We ran HSE06 on r2SCAN geometries on an O atom (bonded to 3 In; 3.66 Å from the defect) at an O vacancy with one H 2.5 Å away (charge -1; as H on metal; the missing O was bonded to 3 In; the metals nearest to the vacant site are In at 1.7 Å, In at 2.0 Å, In at 2.5 Å, In at 3.3 Å and In at 4.0 Å) in glassy In2O3 (remark: such values missed their lab check; a learned potential made the glass; it may ionize in a larger cell; metals trap two of the electrons, and in HSE06 such forms are almost never as stable as charge +1) and found that its ¹⁷O quadrupole coupling C_Q (eQV_zz/h) is 4.53 MHz.
When O_{i}–P_{Si} in beta-Si3N4 (net spin 1 μB at charge -2 and 0 μB at charge -3, in a metastable form at charge -3) is calculated with HISS (remark: one charge is never the lowest (negative U); one vibration describes it poorly; such values missed their lab check), the Huang-Rhys parameter for charge state -2, from the relaxed geometry of charge state -3 is 61, the effective mode energy in charge state -2, one-dimensional -2/-3 configuration coordinate is 32 meV, the Huang-Rhys parameter for charge state -3, from the relaxed geometry of charge state -2 is 38, the effective mode energy in charge state -3, one-dimensional -2/-3 configuration coordinate is 56 meV and the full width at half maximum of the emission band at 0 K for hole capture at charge -3 is 0.56 eV.
We ran optB88-vdW//rev-vdW-DF2 on Al(CH3)3 on Cl-precovered Mo(321) (7.2 Cl/nm²) (1.11 nm² cell) (remark: the same calculation in rev-vdW-DF2 missed its lab check on clean surfaces; an adsorbed state may be short-lived) and found that its surface binding energy of the adsorbate, E_b (negative if bound) is -0.45 eV and its change in adsorption energy relative to the clean surface (positive = weaker binding) is 1.92 eV.
When V_{P}–Zn_{Ga} in cubic GaP (charge 0, atom: P with 1 Zn at 2.29 Å and 3 Ga at 2.34 to 2.36 Å, 2.3 Å from the defect) is calculated with HSE06 ΔSCF on r2SCAN geometries (remark: such values missed their lab check, which had only other elements; one k-point can split like atoms by about 0.3 eV), the P 2p core-electron binding energy shift (ΔCEBE) relative to the pristine lattice is -0.28 eV.
When an additional atom of sodium in cubic titanium carbide TiC [Fm-3m, no. 225] (having taken the site of one C, which it pushed off) is calculated with r2SCAN, the Bader charge on Na is 0.70 e, the local magnetic moment on Na is 0 Bohr magnetons, the V_rel is 18.1 Å³, the minimum Na-C distance is 2.29 Å and the minimum Na-Ti distance is 2.31 Å.
When a C atom (bonded to 3 H and Si; one of 3 alike) of intact adsorbed SiMe3F on O-covered Ir(111) (0.25 ML, fcc sites, 2×2) (coverage 0.98 per nm²) is calculated with PBEsol ΔSCF on r2SCAN+rVV10 geometries (remark: not checked against measurements; the hole is probably overscreened in this small cell), the core-level C 1s binding-energy shift (relative to C bonded to 3 H and Si in gaseous SiMe3F, after adding the adsorbate-free surface's work function) is -0.52 eV.
When the reaction Ru(hfac)2(CO)2* → Ru(CF3C(O)CC(CF3)O)(hfac)(CO)2* + H* on Ru(0001) precovered with 23.9 B per nm² (1.59 nm² cell, hfac: hexafluoroacetylacetonate) is calculated with harmonic transition-state theory on RPBE//rev-vdW-DF2 (remark: the barrier may be too high, as the path starts above the reactants' lowest state; the search may have missed a lower arrangement of the layer; may be too fast, as any rise to the separated fragments isn't counted; the reactant is unbound in this method, so this means little), the decadic logarithm of the forward rate coefficient in s⁻¹ at 200 °C is -3.9, the decadic logarithm of the forward rate coefficient in s⁻¹ at 300 °C is -0.9 and the decadic logarithm of the forward rate coefficient in s⁻¹ at 400 °C is 1.2.
We ran HSE06 on near-interfacial O_i defect in an a-HfO2/a-InGa3Zn2O8 stack (2.5 Å into the amorphous HfO2 from interface 1, bonded to 2 Hf + 1 O at charge +2, bonded to 3 Hf + 1 Zn at charge -2) (remark: one site in one model; the defect moves or rebonds away from this site) and found that its integrated spin density in charge state -2 is 0.00 Bohr magnetons, its O–Zn bond length, the shortest bond of the O atom, in charge state -2 is 1.962 Å and its IAO charge of the O atom, charge state -2 is -0.95 e.
We ran r2SCAN on Mg migration by the vacancy mechanism in TiSi2 [Cmcm] (on Si's site, paired with a vacancy of Si, axes a < c < b) and found that its Bader charge of Mg in the lowest-energy configuration is 1.54 e, its magnetic moment of the magnesium atom in the minimum-energy configuration is 0 Bohr magnetons, its ΔV_rel (ground state) is 0.1 Å³, its shortest Mg–Si interatomic distance in the most stable configuration is 2.59 Å and its shortest Mg–Ti interatomic distance in the most stable configuration is 2.67 Å.
When the reaction WF6 → WF5* + F* (dissociative adsorption) on bare monoclinic WO3(001) (1.08 nm² cell) is calculated with RPBE//r2SCAN+rVV10 (remark: not checked against measurements), the energy of adsorption before reaction, with negative values for bound states is 0.33 eV, the reaction energy ΔE, separated reactants → product is 0.79 eV and the energy change from the separated reactants to the product, at the best site located is 0.88 eV.
We ran HISS on a Ga-site vacancy close to the Al2SiO5/GaN(0001) interface (6.1 Å into the GaN from interface 1, the Ga face, (0001), of GaN against Al2SiO5, at a site bonded to 4 N) (remark: one site in one model; a broken-symmetry spin state; the same calculation in HSE06 missed its lab check) and found that its effective correlation energy U (negative for negative-U behavior), charge state 0 is 0.53 eV.
When an O atom (neighbours Zn at 1.98 Å (which has 4 O), Zn at 1.98 Å (5 O), Zn at 2.10 Å (4 O), In at 2.22 Å (5 O)) in amorphous ternary oxide containing indium and zinc in a mole ratio of 1 to 5 (defect-free, quenched sample 1, 1 eV broadening, energy scale calibrated to ZnO's measured peak) is calculated with r2SCAN with half a core hole (remark: such values missed their lab check; a learned potential made the glass), the X-ray absorption onset E_onset at the O K edge (0.25 Mb criterion) is 531.57 eV, the intensity-weighted mean energy of the O K-edge absorption (528–548 eV) is 538.62 eV, the photon energy of the 1st of 3 absorption maxima at the oxygen K edge is 534.8 eV, the O K-edge absorption peak energy (2nd of 3 peaks) is 540.2 eV and the position of the 3rd of 3 oxygen K-edge X-ray absorption peaks is 543.0 eV.
We ran r2SCAN on N diffusion along the coincidence interface of Ru(0001) with N-terminated WC-type TaN(0001) (matched at 16:13 surface cells, rotated by 13.9°, TaN strained by 2.2% and 2.2%) (remark: this method missed its lab check; an idealized interface; some host atoms leave their sites in the lowest form) and found that its activation energy for migration of interstitial N along [2-1-10] is 1.12 eV and its activation energy for migration of interstitial N along [01-10] is 1.12 eV.
When random substitution of cobalt by rhodium in cubic cobalt silicide CoSi2 [Fm-3m, no. 225] (12.1 per 100 lattice sites, or 36% of the Co sites) is calculated with r2SCAN on PBEsol geometries, the approximate relative contribution of cobalt to the PDOS at E_F is 52 %, the approximate relative contribution of silicon to the PDOS at E_F is 25 % and the approximate relative contribution of rhodium to the PDOS at E_F is 24 %.
When V_{Ge}–N_{Ge} in diamond-cubic Ge [Fd-3m, no. 227] (at the measured lattice, charge 0, spin 1/2, about Cs symmetry, nucleus: Ge with 4 Ge at 2.45 to 2.46 Å, 4.13 Å from the atom with the most spin) is calculated with HSE06 (remark: probably depends on the cell's size; sensitive to the k-mesh; rough, as it's sensitive to the k-mesh; the isotropic part lacks core polarization), the ⁷³Ge hyperfine principal value A_1 (ordered by increasing magnitude) is -4.39 MHz, the ⁷³Ge hyperfine principal value A_2 (ordered by magnitude) is -4.54 MHz and the germanium-73 hyperfine interaction along the principal axis of strongest coupling is -11.2 MHz.
We ran B3LYP-D4/C-PCM on the first intermediate in the aqueous cleavage of the Si-As bond of SiH2(OH)-AsH2 (a cluster model of arsenic-doped silicon) by HF with H3O⁺ (3 further explicit waters, etchant at 1 mol/L, its parts already together, associative path; at this point: adduct) and found that its r(Si–As_leaving) is 2.383 Å, its silicon–fluorine distance in the new bond is 1.683 Å and its ∠(new bond, bond to LG) is 100 °.
When the entrance-channel complex of the gas-phase RhCl3 + HBr → RhBrCl2 + HCl protolysis (singlet) is calculated with ωB97X-D3(BJ), the r(H–Cl) for the bond made in the reaction is 2.61 Å and the H–Cl Mayer BO (bond made in the reaction) is 0.03.
We ran HSE06 on r2SCAN geometries on an O atom (bonded to 4 Zn at 1.92 to 2.01 Å) in amorphous In-Zn oxide (In:Zn = 1:1) (defect-free, quenched sample 5) (remark: such values missed their lab check; a learned potential made the glass) and found that its ¹⁷O quadrupole coupling C_Q (eQV_zz/h) is -2.78 MHz.
We ran PBEsol on adsorbed O* on the (110) facet of cubic W [Im-3m, no. 229] (unreconstructed, with the step along [1-11], on the vicinal (5 4 -1) surface with terraces 11.6 Å wide, one O per 8.2 Å of step, with O at the step, bonded to 2 W of the terrace and 1 W of the step's foot) and found that its vertical distance above the unrelaxed step edge is -1.05 Å, its lateral offset from the unrelaxed step edge toward the lower terrace is 3.11 Å and its minimum O-W distance is 2.00 Å.
When N_{O}–C_{O} in baddeleyite (ZrO2) (charge 0, spin 1/2, on the O site with 4 Zr at a mean 2.21 Å and the O site with 3 Zr at a mean 2.09 Å, about C1 symmetry, nucleus: O with 3 Zr at 2.06 to 2.14 Å, 4.95 Å from the atom with the most spin) is calculated with HSE06 (remark: this charge is never the stable one), the principal component of A(¹⁷O) with the smallest absolute value is -9.11 MHz, the intermediate-magnitude principal value of the ¹⁷O hyperfine tensor is -9.21 MHz, the ¹⁷O A-tensor eigenvalue of largest magnitude is -13.8 MHz and the core-polarisation term of the isotropic ¹⁷O HFCC is 1.03 MHz.
When one impact of a neutral 35 eV Ar atom on bare amorphous Al2O3 (incident along the normal, on a line that passes 0.79 Å from O 0.6 Å below the top and 0.88 Å from Al 1.2 Å below the top, slab at 0 K, depths below the host's highest atom, negative above it) is calculated with r2SCAN molecular dynamics (remark: one trajectory, not a mean; a learned potential made the glass), the E_kin of the projectile at 1 fs is 35.02 eV, the E_kin of the projectile at 6 fs is 34.86 eV, the E_kin of the projectile at 11 fs is 33.38 eV, the E_kin of the projectile at 16.1 fs is 26.29 eV, the E_kin of the projectile at 23 fs is 9.29 eV and the E_kin of the projectile at 24.3 fs is 6.39 eV.
We ran r2SCAN+rVV10 on rev-vdW-DF2 geometries on an ordered monolayer of the alcohol C4H10O (R-OH → RO* + ½ H2, R = butyl) on (111) face of bare platinum (3.75 molecules per nm², 1 per cell) (remark: not checked against measurements) and found that its reaction energy per molecule relative to the uncoated surface and gas-phase molecules (negative = favorable) is -0.03 eV and its bare-surface work function Φ_0 is 5.85 eV.
When a Ga atom (neighbours O at 1.89, 1.93, 1.95, 2.01 and 2.28 Å; H at 1.77 Å; nearest metal Ga at 2.97 Å; 1.77 Å from the defect) at interstitial H (charge -1; as H on metal; nearest metals Ga at 1.8 Å, In at 1.9 Å, Ga at 2.2 Å, Ga at 3.2 Å and Ga at 3.3 Å) in amorphous In-Ga-Zn-O (In:Ga:Zn = 1:4:1) is calculated with LAK on r2SCAN geometries (remark: such values missed their lab check; a learned potential made the glass; usually not the lowest form at this charge; includes a lasting rearrangement of the glass), the C_Q(⁷¹Ga) is 17.0 MHz and the electric field gradient asymmetry parameter is 0.45.
We ran ωB97M-V//ωB97X-D3(BJ) on the formation of Ti(N(CH3)2)3(SiHCl2) and HN(CH3)2 from Ti(N(CH3)2)4 and SiH2Cl2 in the gas phase (remark: not checked against measurements; part of the path wasn't followed, so the barrier may be higher) and found that its ΔH_TS (298 K, singlet, step 2 of 2, vs. separated reactants) is 65.6 kJ mol⁻¹.